PET-MAD-S 1.6 (machine-learned potential) predicts that rock-salt LaP has a formation energy of -1.8 eV/atom. Experimentally, it has a formation enthalpy of -72.2 kcal/mol (NaCl type).